1. the reaction CH3C(C)C(CH)(CH3)O* + O* → CH3C(C)C(C)(CH3)O* + OH* on Ru(0001): rev-vdW-DF2 C-H distance in the transition state (breaking bond) 1.50 Å, H-O distance in the transition state (forming bond) 1.31 Å, magnitude of the transition state's imaginary frequency (rigid slab) 1571 cm-1, net Bader charge on the adsorbate in the transition state -1.95 e, zero-point correction to the forward barrier -0.12 eV
2. Zr-doped SrTiO<sub>3</sub> perovskite (7 Zr replacing Ti per 8 f.u.), single SQS, zero stress, space group P-1, pseudocubic axes a ≤ b ≤ c: PBEsol on r2SCAN+rVV10 geometries (remark: this method missed its lab check) optical permittivity along a 4.82, optical permittivity along b 4.84, optical permittivity along c 4.86
3. reaction cyclo[C(CHC)CCHCHCH]* → cyclo[CCCHCHCH]* + CHC* on Al-terminated RuAl(100): harmonic transition-state theory on RPBE//rev-vdW-DF2 log10 of the forward rate constant in s⁻¹ (200 °C) -1.8, log10 of the forward rate constant in s⁻¹ (300 °C) 0.8, log10 of the forward rate constant in s⁻¹ (400 °C) 2.7, log10 of the backward rate constant in s⁻¹ (300 °C, per site at unit coverages) 0.9
4. h-BN-like bulk AlN (layers kept flat) with 6.25% of the cations replaced by Be and 2.08% of the N atoms removed for charge compensation, cell and ions relaxed to zero stress, single Al<sub>45</sub>Be<sub>3</sub>N<sub>47</sub> SQS cell: HSE06 on r2SCAN+rVV10 geometries (remark: this method missed its lab check) calculated band gap (counting any defect levels) 2.50 eV
5. a-In-Ga-O (cation ratio In:Ga = 1:1), In atom (bonded to 5 O at 2.06 to 2.29 Å), quenched sample no. 4, free of defects: LAK on r2SCAN geometries (remark: such values missed their lab check, which had only other elements; a learned potential made the glass) quadrupole coupling C_Q of ¹¹⁵In -242 MHz
6. monoclinic (P21/c) ZrO2 with Mg on 3.12% of the cation sites and W on 3.12% of the cation sites, stress-free, one quasi-random Zr30MgWO64 cell: r2SCAN+rVV10 monoclinic angle 99.0 degrees, volume per cation site 34.82 Å³
7. a-SiOCN (11 at.% H, Si<sub>40</sub>O<sub>40</sub>N<sub>18</sub>C<sub>10</sub>H<sub>14</sub> supercell), reaction Si-N + H2O → Si-OH + H-N of one molecule with one Si-N bond, single representative site, d(Si–N) = 1.72 Å, attacked Si coordination: 2 O + 2 N, leaving N coordination: 3 Si, ∠Si–N–Si = 122° and 127° to the breaking bond: r2SCAN+rVV10 (remark: barely checked against measurements; the glass is a bond-switching model; probably about 0.2 eV too low, to judge by coupled cluster on molecules; the attacked bond doesn't fully break) transition-state energy (relative to the free gas and the empty glass) 1.27 eV, activation barrier (from the molecule's lowest state beside the bond) 1.67 eV
8. Sn on Ga's site with added F near the interface of amorphous SiO2 on amorphous InGaZnO4 (model 2), 6.3 Å into the amorphous InGaZnO4 from interface 1: HSE06 (remark: one site in one model; includes a wider rearrangement of the stack; not checked against measurements) binding energy (positive if bound) relative to interstitial F 7.0 Å into the amorphous InGaZnO4 (Fermi level at the VBM of amorphous InGaZnO4) -2.39 eV, binding energy (positive if bound) relative to interstitial F 7.0 Å into the amorphous InGaZnO4 (Fermi level at mid-gap of amorphous InGaZnO4) 0.69 eV, binding energy (positive if bound) relative to interstitial F 7.0 Å into the amorphous InGaZnO4 (Fermi level at the CBM of amorphous InGaZnO4) 0.69 eV
9. clean W(110), one impact of a neutral 5 eV Cl atom, normal incidence, aimed 0.1 Å from the topmost W atom, impact parameters 0.10 Å to top-layer W and 1.48 Å to W lying 2.1 Å below the top, slab temperature 0 K: r2SCAN molecular dynamics (remark: not checked against measurements; one trajectory, not a mean) kinetic energy of the reflected Cl 2.40 eV, share of its energy that the reflected Cl keeps 48.0 %, exit angle of the reflected Cl (from the normal) 12 degrees, scattering angle of the reflected Cl (from its incident direction) 168 degrees
10. In-Ga-Zn oxide (amorphous, 1:1:2 metal atomic ratio), Ga atom (bonded to 4 O at 1.82 to 1.88 Å), quenched sample no. 5, free of defects: HSE06 on r2SCAN geometries (remark: such values missed their lab check; a learned potential made the glass) quadrupole coupling C_Q of ⁷¹Ga -11.7 MHz
11. In-Ga-Zn oxide (amorphous, 2:1:2 metal atomic ratio), In atom (bonded to 5 O; 3.29 Å from the defect) at interstitial H (charge +1; as a hydroxyl; nearest metals Ga at 2.3 Å, Zn at 2.4 Å, Ga at 2.5 Å, Ga at 2.9 Å and In at 3.3 Å): HSE06 on r2SCAN geometries (remark: such values missed their lab check, which had only other elements; a learned potential made the glass; includes a lasting rearrangement of the glass) quadrupole coupling C_Q of ¹¹⁵In 197 MHz
12. amorphous SiO<sub>2</sub> film surface with an areal OH density of 4.1/nm², reaction O-H* + Hf(NMe2)4 → O-Hf(NMe2)3* + HNMe2 (Hf(NMe2)4 = tetrakis(dimethylamido)hafnium) at a full inhibitor layer of butyl(dimethylamino)dimethylsilane (bound by SiMe2(nBu)(NMe2) + H* → SiC6H15* + C2H7N; 2.1 per nm²), cell footprint 1.45 nm², gas pressure set to 10 Pa: transition-state theory on optB88-vdW//r2SCAN+rVV10 (remark: not checked against measurements; from a constrained structure, not a true saddle; one patch of a glass that a learned potential made; the slab has a lower form; the true top may be higher; with estimated vibrations) log10 of the net rate per site in s⁻¹, ignoring competing reactions (150 °C) -6.1, log10 of the net rate per site in s⁻¹, ignoring competing reactions (250 °C) -6.0, log10 of the net rate per site in s⁻¹, ignoring competing reactions (350 °C) -5.9
13. the gas-phase dissociative electron attachment e⁻ + As(NCO)3 → As(NCO)2 + NCO⁻: r2SCAN-D4//ωB97X-D3(BJ) (remark: not checked against measurements) thermochemical threshold energy at 0 K -0.20 eV
14. HfO<sub>2</sub>(-111) (monoclinic, fluorinated, F coverage 18.3 nm⁻²), Al atom (in CH3Al; bonded to C, and to 3 F of the surface) of reacted AlMe3 (split into CH3Al (on F) and C2H6 (with no bond to the surface)), adsorbate coverage of 0.76 per nm²: PBEsol ΔSCF on r2SCAN+rVV10 geometries (remark: not checked against measurements; the surface is metastable, as it has a lower form; other products may be lower) core-level Al 2p3/2 binding-energy shift (relative to Al bonded to 3 C in gaseous AlMe3) 2.90 eV
15. bond scission in SiH<sub>4</sub>* yielding SiH<sub>3</sub>* + H* on TiSi<sub>2</sub>(111) (Strukturbericht C54, Si-terminated, 8.8 preadsorbed Si* per nm²), lateral cell area: 1.36 nm²: optB88-vdW//rev-vdW-DF2 (remark: the same calculation in rev-vdW-DF2 missed its lab check on clean surfaces' barriers) activation barrier from the adsorbed reactant 1.01 eV, reverse activation barrier from the separately adsorbed products 1.48 eV, energy of the transition state relative to the gas-phase reactant 0.73 eV
16. a-In-Zn-O (cation ratio In:Zn = 1:5), O atom (bonded to 4 Zn; 3.46 Å from the defect) at an O vacancy (charge +2; the missing O was bonded to 2 In and 2 Zn; nearest metals In at 1.8 Å, Zn at 2.2 Å, Zn at 2.5 Å, In at 2.9 Å and Zn at 3.2 Å): HSE06 on r2SCAN geometries (remark: such values missed their lab check; a learned potential made the glass) quadrupole coupling C_Q of ¹⁷O -3.12 MHz
17. H–P bond scission of PH* to H* + P* over the Si termination of CoSi<sub>2</sub>(111): r2SCAN+rVV10//rev-vdW-DF2 (remark: the same calculation in rev-vdW-DF2 missed its lab check) activation barrier from the adsorbed reactant 0.71 eV
18. wz-AlN:B,Y with 12.5% B and 12.5% Y as percentages of all cation sites, 0 GPa, Al<sub>36</sub>B<sub>6</sub>Y<sub>6</sub>N<sub>48</sub> quasirandom supercell, single configuration, one polar domain: r²SCAN (remark: not checked against measurements) piezoelectric constant e33 1.61 C/m², piezoelectric constant e31 -0.60 C/m², piezoelectric constant e15 -0.42 C/m², piezoelectric constant e31,f of a clamped film -1.28 C/m²
19. TiRe (Pm-3m), (110) top surface, current along [001], single crystal with fully diffuse surfaces: r2SCAN + a Boltzmann size-effect model (remark: not checked against measurements; its bulk resistivity comes from a calculation that missed its lab check) thin-film resistivity at 295 K (5 nm thick) 12.5 μΩ cm, thin-film resistivity at 295 K (10 nm thick) 9.57 μΩ cm, thin-film resistivity at 295 K (20 nm thick) 8.01 μΩ cm
20. surface reaction SiClF(a) → SiCl(a) + F(a) on the Si termination of hexagonal MoSi<sub>2</sub>(10-11): optB88-vdW//rev-vdW-DF2 (remark: not checked against measurements) reaction energy (each species adsorbed separately) 0.03 eV
21. Mg<sub>3</sub>FeAl<sub>9</sub>Si<sub>5</sub> (P-62m), DFT-r2SCAN optimised crystal structure: HSE06 + Boltzmann transport with a constant mean free path (remark: the same calculation in r2SCAN missed its lab check) apparent carrier density from the size of the mean Hall coefficient at 295 K 2.29 ×10²² cm⁻³, Hall mobility at 295 K per nm of mean free path 0.868 cm²/(V s)
22. Pt (platinum) (Fm-3m), C–vacancy complex, C adjacent to 5 Pt, including the cost of creating the vacancy, diamond as the carbon source: r2SCAN+rVV10 on rescaled r2SCAN geometries (remark: not checked against measurements; run without spin, though r2SCAN would give the crystal moments) solution energy (without zero-point energy) 2.25 eV
23. amorphous Al<sub>2</sub>O<sub>3</sub> film surface with an areal OH density of 7.2/nm², reaction [C5H9O2]* + MoO2Cl2 → Cl* + [C5H9O2]MoO2Cl at a full inhibitor layer of pivalic acid (bound by tBuCOOH + OH* → C5H9O2* + H2O; 3.6 per nm²), less one molecule per cell,, cell footprint 1.11 nm², gas pressure set to 10 Pa: transition-state theory on ωB97M-V//r2SCAN+rVV10 (remark: not checked against measurements; from a constrained structure, not a true saddle; one patch of a glass that a learned potential made; the products lie above the transition state; the slab has a lower form; with estimated vibrations) log10 of the rate constant of the reaction from the adsorbed state in s⁻¹ (400 °C) -0.9
24. 2H-tungsten(IV) sulfide (P6<sub>3</sub>/mmc), interstitial Ta atom: r2SCAN+rVV10 (remark: the spin is unsure; a lower state may be missing) unpaired electrons (charge +2) 3, unpaired electrons (charge -1) 4, local moment on the Ta atom (charge +2, in its PAW sphere) 1.68 μB, local moment on the Ta atom (charge -1, in its PAW sphere) 1.36 μB